crystal  space group  theory  incompressibility [GPa]
AlHgSBr  P3m1  PET-MAD-S 1.6+D3(BJ) (machine-learned potential)  24
ZnPdY  Cmcm  PBEsol  102
AlIr2Mo  P4/mmm  PBEsol  290
Rb5CsOTe2  Cm  PBEsol  15